## MgHfZnGa [Pmmm], +2.25% biaxial strain in the (010) plane
r²SCAN+SOC results
density of states within about 0.2 eV of the Fermi level: 0.309 states/eV per atom
mean Fermi velocity: 6.518 10⁵ m/s
energy relative to the unstrained cell: 9.566 meV/atom
mean in-plane stress, positive in tension: 3.774 GPa

## Hf4AlC2As [P-6m2]
LDA results
density of states within about 0.2 eV of the Fermi level: 0.442 states/eV per atom

## Ni5SbTe2 [I4/mmm]
LDA results
density of states within about 0.2 eV of the Fermi level: 0.745 states/eV per atom

## Ti3Cu2 [I4/mmm], on the lattice of Zr3Cu2
rVV10 results
density of states within about 0.2 eV of the Fermi level: 1.420 states/eV per atom

## ZnZr3Ti2 [P4/mmm]
WC results
density of states within about 0.2 eV of the Fermi level: 1.327 states/eV per atom

## FeGa2Al6 [P-62m]
HSE06 results
density of states within about 0.2 eV of the Fermi level: 0.241 states/eV per atom
spin polarisation near the Fermi level: 4.50 %
largest spin moment on one atom: 1.352 μB

## Mg4PtCu [I422]
BLYP results
remark: doubtful
density of states within about 0.2 eV of the Fermi level: 0.472 states/eV per atom

## RuCu3Al4 [P4/mmm]
PBEsol results
density of states within about 0.2 eV of the Fermi level: 0.256 states/eV per atom
shear modulus (Hill average): 67.39 GPa
Young's modulus (Hill average): 175.8 GPa
elastic constant C11: 201.3 GPa
elastic constant C12: 117.7 GPa
elastic constant C13: 122.6 GPa

## ZnAu2Al [Cm]
PBEsol results
density of states within about 0.2 eV of the Fermi level: 0.224 states/eV per atom
mean Fermi velocity: 10.69 10⁵ m/s
shear modulus (Hill average): 31.07 GPa
Young's modulus (Hill average): 86.37 GPa
Drude plasma energy (mean over directions): 7.099 eV
resistivity times mean free path, ρλ (mean over directions): 11.95 10⁻¹⁶ Ω m²

## LaCu2B2C [I4/mmm], on the lattice of LaIr2B2C
HISS results
density of states within about 0.2 eV of the Fermi level: 0.282 states/eV per atom

## MnPt5 [Cmmm]
LDA results
density of states within about 0.2 eV of the Fermi level: 1.146 states/eV per atom
spin polarisation near the Fermi level: 23.71 %
largest spin moment on one atom: 3.632 μB

## BaPtZn [P63/mmc], +1% uniaxial strain along [11-20]
OFR2 results
density of states within about 0.2 eV of the Fermi level: 0.430 states/eV per atom